Relaxed structures from a DFT study of these cases:
- the reaction Y* + F* + HI(g) → YI* + HF(g) at a top Y atom (originally bonded to 3 O and 3 F) on fluorinated bixbyite Y2O3(111), with 3.1 F per nm²
- the reaction YI* + 2 F* → Y vacancy + YF2I(g) at a top Y atom (originally bonded to 3 O and 3 F) on fluorinated bixbyite Y2O3(111), with 3.1 F per nm²
- the reaction Y* + 3 F* → Y vacancy + YF3(g) at a top Y atom (originally bonded to 3 O and 3 F) on fluorinated bixbyite Y2O3(111), with 3.1 F per nm²
- the reaction Y* + 3 F* + HI(g) → Y vacancy + YF2I(g) + HF(g) at a top Y atom (originally bonded to 3 O and 3 F) on fluorinated bixbyite Y2O3(111), with 3.1 F per nm²
- the reaction Y* + F* + SiI4(g) → YI* + SiFI3(g) at a top Y atom (originally bonded to 3 O and 3 F) on fluorinated bixbyite Y2O3(111), with 3.1 F per nm²
- the reaction Y* + 3 F* + SiI4(g) → Y vacancy + YF2I(g) + SiFI3(g) at a top Y atom (originally bonded to 3 O and 3 F) on fluorinated bixbyite Y2O3(111), with 3.1 F per nm²
- a top Y atom (originally bonded to 3 O and 3 F) carrying 1 I (the surface has 1 F fewer) on fluorinated bixbyite Y2O3(111), with 3.1 F per nm²

They can include metastable forms and reference structures, such as a clean host or a free molecule. Learned potentials proposed many of the starting structures, and made any amorphous part.

A slab (F11IO66Y48), relaxed in r2SCAN+rVV10 with the first 43 atoms held:
126
Lattice="14.9658 0 0 -7.4829 12.9608 0 0 0 27.5" pbc="T T F"
F 4.047 0.017 6.001
F 12.923 3.493 6
F 5.474 9.456 6.006
F 0.049 6.609 6.212
F -1.782 9.61 6.212
F 1.732 9.696 6.212
O 3.622 6.319 6.573
O -3.82 6.661 6.574
O 0.197 12.935 6.573
O 10.936 0.109 6.799
O 9.258 3.16 6.781
O 2.113 3.43 6.799
O 5.593 3.358 6.781
O 7.597 6.435 6.781
O 9.4 9.412 6.8
Y -1.973 5.538 7.064
Y 3.67 8.479 7.064
Y -1.698 11.896 7.064
Y 3.773 2.04 7.223
Y 7.346 2.067 7.154
Y 11.31 2.242 7.223
Y 9.499 5.325 7.154
Y 5.602 5.561 7.154
Y 7.366 8.671 7.223
Y 0 8.637 7.348
Y 1.765 5.469 7.401
Y -3.626 8.694 7.401
Y 1.86 11.75 7.401
Y 0.272 2.369 7.498
Y -5.563 11.536 7.499
Y 5.291 12.004 7.497
O 1.866 0.789 7.745
O 13.347 1.215 7.743
O 7.237 10.947 7.746
O 5.519 0.789 8.097
O 11.52 4.381 8.097
O -0.263 4.499 8.07
O 5.409 7.783 8.095
O 3.713 10.479 8.072
O -3.451 10.934 8.072
O -1.658 7.551 8.281
O 1.77 7.746 8.28
O -0.112 10.617 8.281
O 7.581 2.313 9.298
O 5.7 5.234 9.295
O 9.166 5.406 9.296
O 11.04 1.943 9.462
O 3.645 2.423 9.466
O 7.761 8.581 9.456
O 2.036 5.148 9.62
O -4.036 8.616 9.618
O 1.998 12.148 9.614
O 0.248 2.138 9.719
O -5.752 11.673 9.721
O 5.502 12.104 9.721
Y 2.111 0.933 10.108
Y 13.099 1.362 10.102
Y 7.233 10.652 10.088
Y 5.63 1.334 10.191
Y 10.983 4.209 10.181
Y 5.826 7.41 10.184
Y 0.006 4.313 10.304
Y 7.484 4.317 10.338
Y -3.739 10.791 10.3
Y 3.734 10.8 10.297
Y 3.977 4.43 10.448
Y 9.145 1.221 10.459
Y 1.872 7.284 10.513
Y 9.333 7.305 10.455
Y -2.108 7.688 10.514
Y 0.238 10.941 10.507
O -0.235 6.468 10.898
O 1.979 9.511 10.879
O -1.741 9.915 10.878
O 4.016 0.017 11.005
O 12.932 3.487 10.974
O 5.479 9.46 10.984
O 7.202 0.056 11.172
O 11.31 6.21 11.169
O 3.93 6.695 11.164
O 5.796 3.228 11.365
O 9.271 3.397 11.369
O 7.383 6.329 11.37
O 7.617 10.955 12.316
O 13.222 0.9 12.358
O 1.615 1.114 12.371
O 9.555 0.836 12.547
O 0.255 4.083 12.545
O 3.472 4.281 12.543
O 9.451 7.842 12.544
O -4.028 10.639 12.513
O 3.763 11.133 12.508
O 1.626 7.459 12.829
O -1.835 7.822 12.841
O 0.218 10.648 12.834
Y -0.223 6.243 13.13
Y 2.18 9.637 13.113
Y -1.94 10.03 13.112
Y -1.825 3.197 13.182
Y 5.62 9.838 13.195
Y -3.86 12.895 13.216
Y 7.486 12.891 13.252
Y 3.655 6.423 13.398
Y -3.761 6.607 13.401
Y 0.111 12.908 13.402
Y 2.017 3.117 13.543
Y 9.346 3.07 13.519
Y 5.483 3.327 13.516
Y 7.631 6.573 13.522
Y 11.312 0.149 13.558
Y 9.191 9.702 13.554
O -2.102 5.223 13.801
O 4.013 8.555 13.815
O -1.929 12.156 13.817
O 7.361 2.181 13.887
O 9.387 5.278 13.883
O 5.707 5.501 13.887
O 3.85 1.969 14.017
O 11.324 2.319 14.031
O 7.288 8.674 14.053
F 5.734 11.842 14.371
F -5.671 11.937 14.381
F 1.941 5.243 14.53
F -3.955 8.673 14.576
F 2.024 12.023 14.568
I -0.106 1.997 15.647
